DFT results

monolayer of MoS2 with S replaced by Cl at 1.4 per nm², recoil ejection of Cl from the surface, outward normal impulse on an outermost chlorine atom bound to the surface via 3 molybdenum neighbors, recoil energy 3.066 eV, one trajectory in a 1.40 nm² simulation cell at 0 K by r2SCAN molecular dynamics (remark: the fragment may still share charge with the slab where its flight was stopped) -> instantaneous restoring force experienced by Cl at time 14.46 fs 1.37 eV/Å, instantaneous restoring force experienced by Cl at time 27.32 fs 1.06 eV/Å, instantaneous restoring force experienced by Cl at time 44.92 fs 0.86 eV/Å, instantaneous restoring force experienced by Cl at time 65.51 fs 0.72 eV/Å, instantaneous restoring force experienced by Cl at time 85.65 fs 0.44 eV/Å, instantaneous restoring force experienced by Cl at time 115.37 fs 0.21 eV/Å
initially bare cubic TaN(100), then modified (added Cl: 5.2 per nm²), recoil ejection of Cl from the surface, 0.77 nm² slab at 0 K, outermost Cl with 1 bond to substrate Ta, launched at 4.47 eV along the outward normal, single run by r2SCAN molecular dynamics -> instantaneous restoring force experienced by Cl at time 10.61 fs 2.46 eV/Å, instantaneous restoring force experienced by Cl at time 23.85 fs 2.07 eV/Å, instantaneous restoring force experienced by Cl at time 40.07 fs 1.28 eV/Å, instantaneous restoring force experienced by Cl at time 59.72 fs 0.68 eV/Å, instantaneous restoring force experienced by Cl at time 82.17 fs 0.31 eV/Å